crystal  symmetry  theory  m*_DOS (electrons) [m0]  effective density of states in the conduction band at 300 K [cm^-3]  energy separation between the two lowest conduction bands [eV]  hole effective mass mp* [m0]  density-of-states mass md* for holes [m0]  effective density of states in the valence band at 300 K [cm^-3]
BaCrThN₄ (barium chromium thorium nitride)  P2₁/m  r2SCAN  3.3  1.5e+20  0.28  2.1  6.0  3.7e+20
sodium trifluoroberyllate (NaBeF₃)  C2/c  r2SCAN  0.62  1.2e+19  3.09  7.9  17  1.8e+21